DFT results

## Pt3Pd3Rh2 in C222, no. 21
DFT-HSE06 results
remark: doubtful: it includes the strain energy of another functional's geometry
E_f: 0.02 eV atom⁻¹

## ordered Au2Te0.5Se2.5 in I4/m, no. 87
BEEF-vdW results
E_f: 0.09 eV atom⁻¹

## Pt6PdTi in C2/m, no. 12
DFT (LDA) results
remark: doubtful: it includes the strain energy of another functional's geometry
E_f: -0.45 eV atom⁻¹

## Ti2Ca2O5 in Pmmm, no. 47
MACE-MPA-0 (machine-learned potential) results
E_f: -3.00 eV atom⁻¹

## CsAsS3 in Immm
DFT-PBEsol results
E_f: -0.50 eV atom⁻¹

## Pt3SeS3Te2 in P3m1, no. 156
SevenNet-l3i5 (machine-learned potential) results
remark: doubtful: it includes the strain energy of another functional's geometry
E_f: -0.30 eV atom⁻¹

## Ni4ZrMg2Ge in P4/mmm, no. 123
DFT-HSE06 results
E_f: -0.26 eV atom⁻¹

## Mg2NaAlSe4 in I-42m
WC results
remark: doubtful: it includes the strain energy of another functional's geometry
E_f: -1.12 eV atom⁻¹

## TiMoTe4 in P2/m, no. 10
rev-vdW-DF2 results
E_f: -0.38 eV atom⁻¹

## Cu3CoFe4B4 in Amm2, no. 38
DFT-PBEsol results
E_f: -0.15 eV atom⁻¹

## ZrHfCa3O7 in I4mm, no. 107
DFT-r2SCAN results
E_f: -3.47 eV atom⁻¹

## In2AgCuNi2 in Amm2, no. 38
DFT-r2SCAN results
E_f: 0.00 eV atom⁻¹

## C26H26Br2N2S3 in P-1, no. 2
r2SCAN+D3(BJ) results
remark: doubtful: it includes the strain energy of another functional's geometry
E_f: -0.06 eV atom⁻¹

## SrLiSn in P-6m2
RPA@r2SCAN results
E_f: -0.59 eV atom⁻¹

## CdRh7 in Fm-3m, no. 225
DFT (LDA) results
remark: doubtful: it includes the strain energy of another functional's geometry
E_f: 0.07 eV atom⁻¹

## BaSnAs in P21/m
DFT-PBEsol results
remark: doubtful: it relaxed to a cell whose proportions differ from the given one's by over 8%
E_f: -0.65 eV atom⁻¹